First-principles data

We ran DFT (PBEsol) on the band of the O-H stretch of hydrogen-bonded OH bonded to Ge (mixed with the O-H stretch of hydrogen-bonded OH bonded to Si; the lower in wavenumber of 2 such; one mode per cell) at the reacting site before the step Ge-O-H* + Hf(NMe2)4 → Ge-O-Hf(NMe2)3* + HNMe2 (earlier: GeCl4 binds at O-H and loses Cl as HCl, then H2O replaces the grafted group's Cl with OH, releasing HCl (three times)) on low-cristobalite SiO2(101) (single-silanol coverage: 4.9 nm⁻²) (cell covering 1.6 square nanometres) and found that its d_avg of the bonds involved in the stretching mode is 1.009 angstrom.